Task: estimate the RPBE result for interstitial O at the coincidence interface of RhAl(110) with O-terminated α-quartz SiO2(0001) (area per solute 1.25 nm², supercell with 10:6 surface cells, rotation angle 0°, in-plane strains in SiO₂ of 0.9% and -1.1%) (remark: not checked against measurements; an idealized interface, with no sites tried inside the SiO2; the partner has distorted).
Answer: segregation energy at the most stable site, relative to an interstitial site in bulk RhAl (negative = favourable) -2.45 eV